First-principles data

Within PBEsol ΔSCF on r²SCAN+rVV10 geometries, a Cl atom (bonded to W; Cl-W 2.31 Å) of intact adsorbed WCl6 on clean Ir(111) (coverage 0.98 per nm²) (remark: its lab check passed, but had no case like this; at best metastable, as a reacted form is lower) is found to have a BE(Cl 2p3/2) relative to the Fermi edge with single-line experimental calibration of 197.97 eV.
A Cl atom (in Cl5Si2; bonded to Si; one of 4 alike) of reacted Si2Cl6 (split into Cl5FSi2 (with F from the slab, on Hf) and Cl (on Hf)) on F-terminated amorphous HfO2 (6.7 F nm⁻²) (coverage 0.84 per nm²) was studied in HSE06 ΔSCF on r²SCAN+rVV10 geometries (remark: its lab check passed, but had no case like this; one small patch, and a learned potential made the glass; the surface is metastable, as it has a lower form; other products may be lower), where its Cl 2p3/2 binding energy (referenced to the vacuum level of the adsorbate-free surface, calibrated to one measured line) equals 206.19 eV.
A Cl atom (in Cl2MoO; bonded to Mo, and to Si of the surface) of reacted MoOCl4 (split into Cl2MoO (on Co and Si), Cl (on Si) and Cl (on Co and Si)) on bare CoSi2(111), ending in a Si-Co-Si trilayer (coverage 0.91 per nm²) was studied in RPBE ΔSCF on r²SCAN+rVV10 geometries (remark: its lab check passed, but had no case like this; other products may be lower), where its BE(Cl 2p3/2) relative to the Fermi edge with single-line experimental calibration equals 198.45 eV.
Within RPBE ΔSCF on r²SCAN+rVV10 geometries, a Cl atom (bonded to Si) of intact adsorbed SiH3Cl on clean Mo(110) (coverage 0.89 per nm²) (remark: its lab check passed, but had no case like this; at best metastable, as a reacted form is lower) is found to have a BE(Cl 2p3/2) relative to the Fermi edge with single-line experimental calibration of 199.36 eV.
Within HSE06 ΔSCF on r²SCAN+rVV10 geometries, a Cl atom (bonded to Ta; Cl-Ta 2.26 Å) of intact adsorbed TaCl5 on hydrogen-passivated Si0.5Ge0.5(100)-2×1 surface (one H on each dimer atom) (coverage 0.82 per nm²) (remark: its lab check passed, but had no case like this; one random arrangement of the alloy) is found to have a Cl 2p3/2 binding energy (referenced to the vacuum level of the adsorbate-free surface, calibrated to one measured line) of 204.43 eV.
Within PBEsol ΔSCF on r²SCAN+rVV10 geometries, a Cl atom (in Cl3Si; bonded to Si; one of 2 alike) of reacted SiCl4 (split into Cl3Si (on Ga and N) and Cl (on Ga)) on bare GaN(10-10) surface (coverage 1.01 per nm²) (remark: its lab check passed, but had no case like this; other products may be lower) is found to have a Cl 2p3/2 binding energy (referenced to the vacuum level of the adsorbate-free surface, calibrated to one measured line) of 204.96 eV.
Within PBEsol ΔSCF on r²SCAN+rVV10 geometries, a Cl atom (bonded to Ga, and to Si of the surface) of intact adsorbed GaCl3 on bare NiSi(010), in the setting Pnma, whose b is the shortest axis (coverage 0.89 per nm²) (remark: its lab check passed, but had no case like this; the thin slab distorts; the surface is metastable, as it has a lower form; partly dissociated, with a bond stretched by over 18%; at best metastable, as a reacted form is lower) is found to have a BE(Cl 2p3/2) relative to the Fermi edge with single-line experimental calibration of 199.14 eV.
Within r²SCAN ΔSCF on r²SCAN+rVV10 geometries, a Cl atom (bonded to B, and to 2 Cu of the surface) of intact adsorbed BCl3 on clean Cu(100) (coverage 0.99 per nm²) (remark: its lab check passed, but had no case like this) is found to have a BE(Cl 2p3/2) relative to the Fermi edge with single-line experimental calibration of 199.48 eV.
Within r²SCAN ΔSCF on r²SCAN+rVV10 geometries, a Cl atom (bonded to Si; Cl-Si 2.09 Å; one of 2 alike) of intact adsorbed Si2Cl6 on bare β-Si3N4(0001) (coverage 0.67 per nm²) (remark: its lab check passed, but had no case like this; the surface is metastable, as it has a lower form; partly dissociated, with a bond stretched by over 18%; at best metastable, as a reacted form is lower) is found to have a Cl 2p3/2 binding energy (referenced to the vacuum level of the adsorbate-free surface, calibrated to one measured line) of 204.75 eV.
Within HSE06 ΔSCF on r²SCAN+rVV10 geometries, a Cl atom (bonded to Si of the surface) of reacted SOCl2 (split into ClOS (on Si) and Cl (on Si)) on Si(111), with one H on each top Si atom (coverage 0.87 per nm²) (remark: its lab check passed, but had no case like this; other products may be lower) is found to have a Cl 2p3/2 binding energy (referenced to the vacuum level of the adsorbate-free surface, calibrated to one measured line) of 204.01 eV.
A Cl atom (bonded to Mo; accepting an H bond from O; Cl-Mo 2.36 Å) of intact adsorbed MoO2Cl2 on amorphous Ta2O5 with 4.7 OH per nm² (coverage 0.79 per nm²) was studied in PBEsol ΔSCF on r²SCAN+rVV10 geometries (remark: its lab check passed, but had no case like this; one small patch, and a learned potential made the glass; the surface is metastable, as it has a lower form), where its Cl 2p3/2 binding energy (referenced to the vacuum level of the adsorbate-free surface, calibrated to one measured line) equals 203.40 eV.
Within PBEsol ΔSCF on r²SCAN+rVV10 geometries, a Cl atom (bonded to Ta, and to Ta of the surface; one of 4 alike) of intact adsorbed TaCl5 on TaN(100) (cubic, clean, distorted) (coverage 0.65 per nm²) (remark: its lab check passed, but had no case like this; the thin slab distorts; the surface is metastable, as it has a lower form; the slab is probably too thin, so it may be 0.4 eV off) is found to have a BE(Cl 2p3/2) relative to the Fermi edge with single-line experimental calibration of 199.43 eV.
An added Cl atom (bonded to 1 Hf at 2.50 Å and 1 Zr at 2.50 Å with an angle of 104°; 0.1 Å into the amorphous SiO2 from the interface) at an O vacancy with added Cl (charge +1; 0.1 Å into the amorphous SiO2 from the interface) in a stack of amorphous SiO2 with an orthorhombic Hf0.5Zr0.5O2(100) overlayer was studied in HSE06 ΔSCF (remark: atoms' shifts narrowly missed their lab check; one small model of the interface; the alloy is an ordered stand-in), where its core-level Cl 2p3/2 binding energy (from the valence band maximum of orthorhombic Hf0.5Zr0.5O2, calibrated to one measured line) equals 195.97 eV.
A Cl atom (bonded to 3 W of the surface) of the adsorbed product of the step TiCl4 → TiCl3* + Cl* on bare W(110) (coverage 0.88 per nm²) was studied in PBEsol ΔSCF on r²SCAN+rVV10 geometries (remark: its lab check passed, but had no case like this; the product may have lower forms), where its BE(Cl 2p3/2) relative to the Fermi edge with single-line experimental calibration equals 199.65 eV.
Within HSE06 ΔSCF on r²SCAN+rVV10 geometries, a Cl atom (bonded to Ti; one of 2 alike) of intact adsorbed TiCl4 on (-111)-oriented monoclinic ZrO2 after surface hydroxylation (4.5 × 10¹⁴ OH/cm² in bridging sites) (coverage 0.75 per nm²) (remark: its lab check passed, but had no case like this; a bond of the surface opens) is found to have a Cl 2p3/2 binding energy (referenced to the vacuum level of the adsorbate-free surface, calibrated to one measured line) of 202.90 eV.
A Cl atom (in Cl5Si2; bonded to Si; one of 5 alike) of the adsorbed product of the step Ge-H* + Si2Cl6 → Ge-Si(SiCl3)Cl2* + HCl (SiCl3 = trichlorosilyl) on H/Ge(100)-(2×1) (1 ML, one H per dimer atom) (coverage 0.78 per nm²) was studied in r²SCAN ΔSCF on r²SCAN+rVV10 geometries (remark: its lab check passed, but had no case like this; the product may have lower forms), where its Cl 2p3/2 binding energy (referenced to the vacuum level of the adsorbate-free surface, calibrated to one measured line) equals 204.91 eV.
Within HSE06 ΔSCF on r²SCAN+rVV10 geometries, a Cl atom (bonded to Zr; 1.7 Å above the adsorbate-free surface's top heavy atom) of intact adsorbed ZrCl4 on clean surface of Al2O3 in the amorphous phase (coverage 0.90 per nm²) (remark: its lab check passed, but had no case like this; one small patch, and a learned potential made the glass; at best metastable, as a reacted form is lower) is found to have a Cl 2p3/2 binding energy (referenced to the vacuum level of the adsorbate-free surface, calibrated to one measured line) of 204.71 eV.
Within PBEsol ΔSCF on r²SCAN+rVV10 geometries, a Cl atom (bonded to 2 Zn of the surface) of reacted ZrCl4 (split into Cl3F2Zr (with F2 from the slab, on O and Zn) and Cl (on Zn)) on fluorinated wurtzite ZnO(10-10), with 11.9 F per nm² (coverage 0.75 per nm²) (remark: its lab check passed, but had no case like this; the surface is metastable, as it has a lower form; other products may be lower) is found to have a Cl 2p3/2 binding energy (referenced to the vacuum level of the adsorbate-free surface, calibrated to one measured line) of 205.64 eV.
A Cl atom (in BClHO; bonded to B; accepting an H bond from O) of the adsorbed product of the step O-BCl2* + H2O → O-BCl(OH)* + HCl (earlier: BCl3 binds at O-H and loses Cl as HCl) on amorphous InGaZnO4 with 6.9 OH groups/nm² (coverage 0.86 per nm²) was studied in r²SCAN ΔSCF on r²SCAN+rVV10 geometries (remark: its lab check passed, but had no case like this; one small patch, and a learned potential made the glass; the surface is metastable, as it has a lower form; the product may have lower forms), where its Cl 2p3/2 binding energy (referenced to the vacuum level of the adsorbate-free surface, calibrated to one measured line) equals 204.30 eV.
A Cl atom (bonded to Ge, and to Ru of the surface) of intact adsorbed GeCl4 on Ru(0001), with a quarter layer of O in hcp hollows (2×2) (coverage 0.99 per nm²) was studied in RPBE ΔSCF on r²SCAN+rVV10 geometries (remark: its lab check passed, but had no case like this; at best metastable, as a reacted form is lower), where its BE(Cl 2p3/2) relative to the Fermi edge with single-line experimental calibration equals 199.49 eV.